Calculations on a neutral Ag vacancy in FePd9Ag2 [P4/mmm, No. 123] (24-atom cell) with DFT-PBEsol yield a mean outward shift of the defect site's first shell of neighbours of -0.042 Å and a largest shift of a host atom of 0.071 Å. Calculations on a neutral Mn antisite on the Pd site in MnFe11Pt2Pd2 [Amm2, No. 38] (32-atom cell) with DFT-PBEsol (remark: doubtful) yield a mean outward shift of the defect site's first shell of neighbours of -0.050 Å and a largest shift of a host atom of 0.087 Å. Calculations on a neutral Se antisite on the S site in Y2SSe2 [Immm, No. 71] (35-atom cell) with DFT-r2SCAN yield a mean outward shift of the defect site's first shell of neighbours of 0.062 Å and a largest shift of a host atom of 0.062 Å. With DFT-r2SCAN, we obtain for a neutral Rh vacancy in Mg2RhSi [P63/mmc, No. 194] (32-atom cell) a mean outward shift of the defect site's first shell of neighbours of 0.100 Å and a largest shift of a host atom of 0.100 Å. Calculations on a neutral Pb vacancy (site 2 of 2) in Pb6S2SeTe3 [C2/m, No. 12] (36-atom cell) with DFT-r2SCAN yield a mean outward shift of the defect site's first shell of neighbours of 0.100 Å and a largest shift of a host atom of 0.316 Å. With DFT-PBEsol, we obtain for a neutral Ag vacancy in Co6AgCu [C2/m, No. 12] (32-atom cell) a mean outward shift of the defect site's first shell of neighbours of -0.125 Å and a largest shift of a host atom of 0.224 Å. Calculations on a neutral Rh vacancy in YRh4NiGa2 [P4/mmm, No. 123] (32-atom cell) with DFT-r2SCAN yield a mean outward shift of the defect site's first shell of neighbours of -0.021 Å and a largest shift of a host atom of 0.169 Å. With DFT-r2SCAN, we obtain for a neutral Ru vacancy in TiRuO3 [R-3] (40-atom cell) a mean outward shift of the defect site's first shell of neighbours of 0.089 Å and a largest shift of a host atom of 0.182 Å. Calculations on a neutral Na vacancy in NaAuPbTe2 [P-1] (30-atom cell) with DFT-r2SCAN yield a mean outward shift of the defect site's first shell of neighbours of -0.022 Å and a largest shift of a host atom of 0.179 Å. Calculations on a neutral S vacancy (site 3 of 3) in Pb7S5Se2 [I4/mmm, No. 139] (28-atom cell) with DFT-PBEsol yield a mean outward shift of the defect site's first shell of neighbours of -0.048 Å and a largest shift of a host atom of 0.151 Å. Calculations on a neutral Ir vacancy (site 1 of 2) in Ir2Ni [Pnma, No. 62] (24-atom cell) with DFT-r2SCAN yield a mean outward shift of the defect site's first shell of neighbours of -0.031 Å and a largest shift of a host atom of 0.060 Å. Calculations on a neutral Al vacancy (site 3 of 4) in InGa2Al5N8 [Pmm2, No. 25] (32-atom cell) with DFT-r2SCAN yield a mean outward shift of the defect site's first shell of neighbours of 0.146 Å and a largest shift of a host atom of 0.210 Å. With DFT-r2SCAN, we obtain for a neutral Be vacancy in MgBe2P2 [P-3m1, No. 164] (45-atom cell) a mean outward shift of the defect site's first shell of neighbours of 0.024 Å and a largest shift of a host atom of 0.100 Å. With DFT-PBEsol, we obtain for a neutral As antisite on the Ga site (site 3 of 6) in Ga6AlAs6Sb [R3m, No. 160] (42-atom cell) a mean outward shift of the defect site's first shell of neighbours of 0.124 Å and a largest shift of a host atom of 0.133 Å. Calculations on a neutral Ag vacancy (site 6 of 7) in Pt5Ag7 [Pm, No. 6] (36-atom cell) with DFT-r2SCAN yield a mean outward shift of the defect site's first shell of neighbours of -0.048 Å and a largest shift of a host atom of 0.254 Å. Calculations on a neutral Pt antisite on the Sc site in ScPt5P [P4/mmm, No. 123] (28-atom cell) with DFT-r2SCAN yield a mean outward shift of the defect site's first shell of neighbours of -0.003 Å and a largest shift of a host atom of 0.024 Å. With DFT-r2SCAN, we obtain for a neutral Ga vacancy (site 3 of 8) in Ga8P7As [Cm] (32-atom cell) a mean outward shift of the defect site's first shell of neighbours of -0.081 Å and a largest shift of a host atom of 0.147 Å. With DFT-r2SCAN, we obtain for a neutral Ta-on-Cu antisite in TaIr2Cu [P4/mmm] (32-atom cell) a mean outward shift of the defect site's first shell of neighbours of 0.044 Å and a largest shift of a host atom of 0.048 Å. With DFT-r2SCAN, we obtain for a neutral Zr antisite on the Si site in Zr2PtSi2 [Immm, No. 71] (35-atom cell) a mean outward shift of the defect site's first shell of neighbours of 0.125 Å and a largest shift of a host atom of 0.151 Å. Calculations on a neutral Ti vacancy (site 1 of 3) in Ti3PtSi4 [Pm, No. 6] (32-atom cell) with DFT-r2SCAN yield a mean outward shift of the defect site's first shell of neighbours of -0.115 Å and a largest shift of a host atom of 0.180 Å. Calculations on a neutral Ca vacancy (next to 7 Ag, 1 Bi and 6 Ca) in Ca4Ag3Bi [R-3m, No. 166] (32-atom cell) with DFT-PBEsol yield a mean outward shift of the defect site's first shell of neighbours of 0.020 Å and a largest shift of a host atom of 0.445 Å. Calculations on a neutral Al antisite on the Sb site (8-fold site) in Nb2AlSb3 [P-4m2, No. 115] (24-atom cell) with DFT-r2SCAN yield a mean outward shift of the defect site's first shell of neighbours of -0.049 Å and a largest shift of a host atom of 0.100 Å. Calculations on a neutral Ga vacancy (site 4 of 6) in InGa6AlP8 [P1, No. 1] (32-atom cell) with DFT-r2SCAN yield a mean outward shift of the defect site's first shell of neighbours of 0.077 Å and a largest shift of a host atom of 0.602 Å. Calculations on a neutral Cr vacancy in PdCr2Te4 [I41/amd, No. 141] (28-atom cell) with DFT-r2SCAN yield a mean outward shift of the defect site's first shell of neighbours of 0.020 Å and a largest shift of a host atom of 0.094 Å.